DFT results

## near-interfacial (V_O + Cl) defect in the a-Al$_{2}$O$_{3}$/bixbyite In$_{2}$O$_{3}$(001) heterostructure, in bixbyite In$_{2}$O$_{3}$, 4.7 Å from interface 1
HSE results
remark: one site in one model; shallow levels aren't counted
lowest-energy charge state throughout the gap of In$_{2}$O$_{3}$ (bixbyite): 1 e